| Compound | Space group | Case | Functional | Remark | Result |
|---|---|---|---|---|---|
| Ba3Mg2Cu2Bi4 | P-3m1, no. 164 | (0001) plane strained biaxially by +2%, remaining dimensions unchanged | SevenNet-l3i5+D3(BJ) (machine-learned potential) | - | energy difference ΔE with respect to the unstrained lattice 8.177 meV/atom; average in-plane stress (σxx + σyy)/2 (tensile > 0) 1.976 GPa |
| molybdenum digermanide | P6_222, no. 180 | +0.75% (0001) biaxial strain | r²SCAN+D3(BJ)-ATM | - | energy difference ΔE with respect to the unstrained lattice 1.687 meV/atom; average in-plane stress (σxx + σyy)/2 (tensile > 0) 2.366 GPa |
| BaSrAgBi | F-43m, no. 216 | -1% (111) biaxial strain | r²SCAN0 | - | energy difference ΔE with respect to the unstrained lattice 1.655 meV/atom; average in-plane stress (σxx + σyy)/2 (tensile > 0) -0.606 GPa |
| B1 gallium nitride | - | (110) plane strained biaxially by +1.5%, remaining dimensions unchanged | PET-OMat-S (machine-learned potential) | - | energy difference ΔE with respect to the unstrained lattice 6.826 meV/atom; average in-plane stress (σxx + σyy)/2 (tensile > 0) 7.194 GPa |
| TiPtSi2 | Pmmm, no. 47 | -1% uniaxial strain parallel to [010] | PET-MAD-S 1.6 (machine-learned potential) | doubtful: it relaxed to a cell whose proportions differ from the given one's by over 8% | energy difference ΔE with respect to the unstrained lattice 0.538 meV/atom; σ (uniaxial, tension positive) -1.240 GPa |
| V5Se4 | I4/m, no. 87 | +1.5% (001) biaxial strain | r2SCAN meta-GGA | - | energy difference ΔE with respect to the unstrained lattice 4.967 meV/atom; average in-plane stress (σxx + σyy)/2 (tensile > 0) 3.477 GPa |
| HgTa2O6 | P42/mnm | +3% biaxial strain in the (001) plane, other dimensions held | DFT (PBEsol) | - | energy difference ΔE with respect to the unstrained lattice 24.42 meV/atom; average in-plane stress (σxx + σyy)/2 (tensile > 0) 10.17 GPa |
| Mg3MoN3 | Cmcm, no. 63 | +1.6% (001) biaxial strain | PET-OMAD-S (machine-learned potential) | doubtful: it relaxed to a cell whose proportions differ from the given one's by over 8% | energy difference ΔE with respect to the unstrained lattice 1.891 meV/atom; average in-plane stress (σxx + σyy)/2 (tensile > 0) 3.366 GPa |
| Sc2Cu2Al2InSn | Cmmm | +1.5% biaxial strain in the (100) plane | PET-MAD-S 1.6 (machine-learned potential) | - | energy difference ΔE with respect to the unstrained lattice 3.392 meV/atom; average in-plane stress (σxx + σyy)/2 (tensile > 0) 1.963 GPa |
| ordered Hf0.5Ti0.5Ag5 | I4/mmm, no. 139 | -1% uniaxial strain parallel to [001] | MACE-MPA-0 (machine-learned potential) | - | energy difference ΔE with respect to the unstrained lattice 0.190 meV/atom; σ (uniaxial, tension positive) -0.338 GPa |
| Mn2Mo3Pt2Ni3 | P4/mmm, no. 123 | -2% (110) biaxial strain | MACE-MPA-0 (machine-learned potential) | - | energy difference ΔE with respect to the unstrained lattice 10.44 meV/atom; average in-plane stress (σxx + σyy)/2 (tensile > 0) -6.377 GPa |
| Ti5MoFe6 | Immm, no. 71 | +2.4% uniaxial strain parallel to [100] | EAM (force field) | - | energy difference ΔE with respect to the unstrained lattice 4.294 meV/atom; σ (uniaxial, tension positive) 4.164 GPa |
| CH3Cl3Sn | Pnma, no. 62 | +2.4% shear deformation between [001] and [010] | r²SCAN+D3(BJ) | - | energy difference ΔE with respect to the unstrained lattice 0.152 meV/atom; τ 0.108 GPa |
| CdGa4P4S | R3m, no. 160 | +0.75% (10-10) biaxial strain | r2SCAN meta-GGA | - | energy difference ΔE with respect to the unstrained lattice 1.071 meV/atom; average in-plane stress (σxx + σyy)/2 (tensile > 0) 1.265 GPa |
| BiZnPTe | R-3m, no. 166 | +0.5% (0001) biaxial strain | PET-OMat-S+D3(BJ) (machine-learned potential) | - | energy difference ΔE with respect to the unstrained lattice 0.336 meV/atom; average in-plane stress (σxx + σyy)/2 (tensile > 0) 0.449 GPa |
| tetradymite-type Bi2Te2Se | - | +1.5% axial strain along [1-100] at fixed cross-section | r²SCAN+D3(BJ) | - | energy difference ΔE with respect to the unstrained lattice 1.718 meV/atom; σ (uniaxial, tension positive) 1.101 GPa |
| MgBi2O6 | P42/mnm | +2% biaxial strain in the (001) plane | DFT (PBEsol) | - | energy difference ΔE with respect to the unstrained lattice 5.820 meV/atom; average in-plane stress (σxx + σyy)/2 (tensile > 0) 3.873 GPa |
| γ-CuTi-type TiAg | - | +1.6% axial strain along [110] at fixed cross-section | PET-OMAD-S (machine-learned potential) | - | energy difference ΔE with respect to the unstrained lattice 1.555 meV/atom; σ (uniaxial, tension positive) 1.849 GPa |
| NiPt | Amm2, no. 38 | -0.5% uniaxial strain parallel to [001] | MEAM (force field) | - | energy difference ΔE with respect to the unstrained lattice 0.226 meV/atom; σ (uniaxial, tension positive) -1.113 GPa |
| CeAuGe | P6_3mc, no. 186 | -1.6% (11-20) biaxial strain | PET-OMat-S (machine-learned potential) | - | energy difference ΔE with respect to the unstrained lattice 4.924 meV/atom; average in-plane stress (σxx + σyy)/2 (tensile > 0) -2.217 GPa |
| K2CuAuCl6 | I4/mmm, no. 139 | +1% (001) biaxial strain | r2SCAN meta-GGA | - | energy difference ΔE with respect to the unstrained lattice 0.588 meV/atom; average in-plane stress (σxx + σyy)/2 (tensile > 0) 0.511 GPa |
| KBa2O6I | R-3 | -0.8% uniaxial strain along [11-20] | SevenNet-l3i5 (machine-learned potential) | doubtful: the cells may differ in a second way, such as a distortion that only some of them made, so their differences needn't come from the stated change | energy difference ΔE with respect to the unstrained lattice -0.193 meV/atom; σ (uniaxial, tension positive) 0.283 GPa |
| Pb6S5Se | C2/m | -1.6% uniaxial strain along [100] | r2SCAN meta-GGA | - | energy difference ΔE with respect to the unstrained lattice 1.394 meV/atom; σ (uniaxial, tension positive) -0.995 GPa |
| InSiTe3 | P-31m, no. 162 | (0001) plane strained biaxially by +1%, remaining dimensions unchanged | rev-vdW-DF2 | - | energy difference ΔE with respect to the unstrained lattice 1.734 meV/atom; average in-plane stress (σxx + σyy)/2 (tensile > 0) 0.914 GPa |
| Pt2Si3 | P6_3/mmc, no. 194 | -0.5% uniaxial strain parallel to [11-20] | PET-OMat-S (machine-learned potential) | - | energy difference ΔE with respect to the unstrained lattice 0.110 meV/atom; σ (uniaxial, tension positive) -0.457 GPa |
| C4H20Cl6Ir2O6 | P-1, no. 2 | +0.8% (001) biaxial strain | SevenNet-0+D3(BJ) (machine-learned potential) | - | energy difference ΔE with respect to the unstrained lattice 0.127 meV/atom; average in-plane stress (σxx + σyy)/2 (tensile > 0) 0.234 GPa |
| LiYTi2O6 | R3 | -0.5% uniaxial strain along [11-20] | PET-MAD-S 1.6 (machine-learned potential) | - | energy difference ΔE with respect to the unstrained lattice 0.107 meV/atom; σ (uniaxial, tension positive) -0.796 GPa |
| Tl2VSCl5 | I4mm, no. 107 | (001) plane strained biaxially by +3%, remaining dimensions unchanged | PET-OMat-S (machine-learned potential) | - | energy difference ΔE with respect to the unstrained lattice 3.421 meV/atom; average in-plane stress (σxx + σyy)/2 (tensile > 0) 0.581 GPa |
| Y2CoPdC | P4/mmm, no. 123 | -1% (001) biaxial strain | SevenNet-0 (machine-learned potential) | - | energy difference ΔE with respect to the unstrained lattice 2.634 meV/atom; average in-plane stress (σxx + σyy)/2 (tensile > 0) -2.388 GPa |
| dhcp Al | P63/mmc | +0.75% biaxial strain in the (0001) plane | EAM (force field) | - | energy difference ΔE with respect to the unstrained lattice 0.684 meV/atom; average in-plane stress (σxx + σyy)/2 (tensile > 0) 0.873 GPa |
| TiVFeCo | F-43m, no. 216 | +0.8% (001) biaxial strain | MACE-MPA-0 (machine-learned potential) | - | energy difference ΔE with respect to the unstrained lattice 0.741 meV/atom; average in-plane stress (σxx + σyy)/2 (tensile > 0) 1.228 GPa |
| CaAuGa6 | P4/mmm | +3% biaxial strain in the (001) plane | DFT (PBEsol) | - | energy difference ΔE with respect to the unstrained lattice 5.953 meV/atom; average in-plane stress (σxx + σyy)/2 (tensile > 0) 1.602 GPa |